{"formula": "h-BN", "case": "H_i-C_N complex, at the measured lattice, charge -1, spin 1/2, about C3v symmetry, nucleus: N with 3 B at 1.43 to 1.48 Å, 2.3 Å from the atom with the most spin, mean of 3 alike", "xc": "r2SCAN on HSE06 geometries", "remark": "this charge is never the stable one", "¹⁴N quadrupole coupling constant e²qQ/h [MHz]": -0.39, "spin density integrated over the atom's Voronoi cell [electrons]": 0.016}